Computed values

Crystal & Symmetry & Functional & Remark & Result \\
\hline
Fe$_2$ZrBr$_{10}$ & C2/m, no. 12 & r2SCAN+rVV10 & - & largest atomic moment 3.91 μB; magnetisation 0.00 T; lead of parallel spins over the best other order -8 meV per magnetic atom \\
BaV(BO$_3$)$_2$ & R$\bar{3}$, no. 148 & r2SCAN & the magnetic order is undecided & largest atomic moment 0.83 μB; magnetisation 0.10 T; lead of parallel spins over the best other order 1 meV per magnetic atom \\
filled skutterudite LaFe$_4$P$_{12}$ & - & r2SCAN & - & shear modulus 130 GPa; Young's modulus 309 GPa \\
MnCoSb & Pnma, no. 62 & r2SCAN & - & formation energy -0.05 eV/atom \\